Simulation summary

[HSE12s] sodium nickelate (No. 14), +4.5% [100]/[010] shear strain: calculated band gap Eg = 2.48 eV
[DD-PBE0] Zr4N4At3Br (No. 42): calculated band gap Eg = 1.77 eV
[WC] ZnSnSb2 (I-42d), +3.6% biaxial strain in the (001) plane: calculated band gap Eg = 0.00 eV [measured: unstrained ZnSnSb2 (chalcopyrite, I-42d): band gap = 0.4 eV (298 K)]
[BLYP] IrAgIn2 (No. 47), in the unit cell of IrRhIn2: calculated band gap Eg = 0.00 eV
[HSE] HfSn2GeO8 (No. 12), in the unit cell of HfTi2GeO8: calculated band gap Eg = 4.79 eV
[r2SCAN+SOC] LiAgZnIn (No. 216): calculated band gap Eg = 0.00 eV
[GGA-PBEsol] MgAg2TiSe4 (I-4), +1.5% shear strain between [110] and [001]: calculated band gap Eg = 1.01 eV
[r²SCAN] YTiHfIr2 (No. 119), in the unit cell of YTiNbIr2: calculated band gap Eg = 0.00 eV